Calculated properties

compound & space group & method & result \\
\hline
HfRh2Y2 & P4/mbm & r2SCAN & states at Fermi level with spin-orbit coupling 0.74 per eV per atom; cohesive energy with spin-orbit coupling 5.63 eV/atom \\
Ir3NiSc2 & R-3m & r2SCAN & states at Fermi level with spin-orbit coupling 0.71 per eV per atom; cohesive energy with spin-orbit coupling 6.09 eV/atom \\
InIrO4 & I41md & r2SCAN & states at Fermi level with spin-orbit coupling 0.08 per eV per atom \\
IrPtGe6S2 & P-1 & r2SCAN & states at Fermi level with spin-orbit coupling 0.32 per eV per atom \\
In5La2Pt4 & Fmmm & r2SCAN & states at Fermi level with spin-orbit coupling 0.34 per eV per atom \\
Ca2GaIr4Si3 & P-4m2 & r2SCAN & states at Fermi level with spin-orbit coupling 0.39 per eV per atom \\
Na3O6Pb2Tc & C2/m & r2SCAN & states at Fermi level with spin-orbit coupling 0.14 per eV per atom \\
CuGaTa4 & I422 & r2SCAN & states at Fermi level with spin-orbit coupling 0.55 per eV per atom \\
Ba2Pt4Sb3As & P-4m2 & r2SCAN & states at Fermi level with spin-orbit coupling 0.57 per eV per atom \\
Y2MgPt4Ge3 & P-4m2 & r2SCAN & states at Fermi level with spin-orbit coupling 0.60 per eV per atom \\
Sc2PtIn & P4/mmm & r2SCAN & states at Fermi level with spin-orbit coupling 0.70 per eV per atom \\
TaPd5Pt6 & Immm & r2SCAN & states at Fermi level with spin-orbit coupling 1.06 per eV per atom \\
Ba3Rh2Bi4 & C2/m & r2SCAN+rVV10 & states at Fermi level with spin-orbit coupling 0.48 per eV per atom \\
BiCoO6Os & P312 & r2SCAN+U & states at Fermi level with spin-orbit coupling 0.28 per eV per atom \\
Ba2Au3Zn2 & Cmcm & r2SCAN & states at Fermi level with spin-orbit coupling 0.47 per eV per atom \\
CaPd2Sn & R-3m & r2SCAN & states at Fermi level with spin-orbit coupling 0.46 per eV per atom \\
Pd3Ag2Sn & Cmmm & r2SCAN & states at Fermi level with spin-orbit coupling 0.25 per eV per atom \\
BiZr2 & I4/mmm & r2SCAN & states at Fermi level with spin-orbit coupling 0.62 per eV per atom \\
Co5NiPt2 & Pbam & r2SCAN & states at Fermi level with spin-orbit coupling 0.91 per eV per atom; cohesive energy with spin-orbit coupling 4.83 eV/atom \\
Bi2GeSeY4 & P2/m & r2SCAN+rVV10 & states at Fermi level with spin-orbit coupling 0.14 per eV per atom \\
La3CuAu2In3 & P-62m & r2SCAN & states at Fermi level with spin-orbit coupling 0.48 per eV per atom \\
PtSbSn & P2/m & r2SCAN & states at Fermi level with spin-orbit coupling 0.46 per eV per atom \\
B2CrW & Amm2 & r2SCAN & states at Fermi level with spin-orbit coupling 0.53 per eV per atom; cohesive energy with spin-orbit coupling 6.26 eV/atom \\
GaNbPt & P-6m2 & r2SCAN & states at Fermi level with spin-orbit coupling 0.51 per eV per atom \\
TaNb2Zn & P4mm & r2SCAN & states at Fermi level with spin-orbit coupling 0.83 per eV per atom; cohesive energy with spin-orbit coupling 5.45 eV/atom \\
Pd7Pt2Ga2 & Imm2 & r2SCAN & states at Fermi level with spin-orbit coupling 0.58 per eV per atom \\
Cu3Pd3Pt & R-3 & r2SCAN & states at Fermi level with spin-orbit coupling 0.81 per eV per atom \\
Heusler Au2InMn & - & r2SCAN & states at Fermi level with spin-orbit coupling 0.35 per eV per atom \\
AuPd6V2 & Fmmm & r2SCAN & states at Fermi level with spin-orbit coupling 0.43 per eV per atom \\
VNiPt & Imm2 & r2SCAN & states at Fermi level with spin-orbit coupling 0.77 per eV per atom; cohesive energy with spin-orbit coupling 5.23 eV/atom \\
La2Au3Si & Pmm2 & r2SCAN & states at Fermi level with spin-orbit coupling 0.60 per eV per atom \\
Al3PdPt & P3m1 & r2SCAN & states at Fermi level with spin-orbit coupling 0.17 per eV per atom \\